| Formula | Space group | System | Theory | Remark | Surface energy [J/m²] |
|---|---|---|---|---|---|
| Sr2Pd2Sb | C2/c | (11-1) surface | r²SCAN | - | 0.78 |
| Ba2NiSn6 | P-3m1 | (0001) surface, no spin | r²SCAN | - | 0.45 |
| (101)-oriented MgAl2Te4 surface | I-4 | - | r²SCAN+rVV10 | may be polar | 0.52 |
| (01-12)-oriented FeNiCuGe2 surface | P3m1 | - | r²SCAN | - | 1.19 |
| Cu2ScO4 | C2/c | (111) surface | r²SCAN | - | 1.19 |
| (221)-oriented Sc4O surface | Cmce | - | r²SCAN | - | 1.24 |
| (100)-oriented Cr3Ni12Zn surface | P4/mmm | - | GGA-PBEsol | - | 2.68 |
| (100)-oriented BaAu2Bi4 surface | P42/mnm | - | r²SCAN+rVV10 | - | 0.52 |
| Ce3B2N4 | Immm | (110) surface | r²SCAN | - | 1.31 |
| Mg2Mn2Nb2O9 | P-3c1 | (01-12) surface | r²SCAN | - | 1.04 |
| (001)-oriented Ag2HgSiSe3S surface | Cm | - | r²SCAN+rVV10 | may be polar | 0.83 |
| (211)-oriented C15 LaMg2 surface | Fd-3m | - | r²SCAN | - | 0.90 |
| Ta6W | R-3 | (32-51) surface | r²SCAN+rVV10 | - | 3.23 |
| (11-23)-oriented CsK2 surface | P63/mmc | - | r²SCAN+rVV10 | - | 0.13 |
| (110)-oriented LiCu2 surface | Fd-3m | - | r²SCAN | - | 1.32 |
| (10-12)-oriented AlB2-type ThNi2 surface | - | no spin | r²SCAN | - | 1.54 |
| (001)-oriented Gd7LuGa8O24 surface | Cm | - | r²SCAN | - | 1.42 |
| (011)-oriented Ti7GeNb8Sb8O48 surface | P1 | - | r²SCAN | - | 0.89 |
| (01-12)-oriented indium(III) fluoride surface | R-3c | - | r²SCAN+rVV10 | may be polar | 1.60 |
| (21-30)-oriented Nb2FeCo3 surface | P63/mmc | - | r²SCAN | - | 2.76 |
| (301)-oriented Ru2WSi surface | I4/mmm | - | r²SCAN | perhaps lowered by a distortion | 1.48 |
| (100)-oriented NiCrTe4 surface | C2/m | - | r²SCAN+rVV10 | - | 0.24 |
| AgInSnS4 | Imma | (103) surface | r²SCAN+rVV10 | may be polar | 0.75 |
| (021)-oriented AgMgInSe3 surface | C2221 | - | r²SCAN+rVV10 | - | 0.57 |